Simulation summary

Task: estimate the MACE-MPA-0 (machine-learned potential) result for Ba₂BiNbO₆ in P4/mmm, #123.
Answer: bulk modulus 106 GPa

Q: What does SevenNet-l3i5 (machine-learned potential) give for Na₂OsSe₄ in P6̄2m, #189?
A: The bulk modulus is 29 GPa.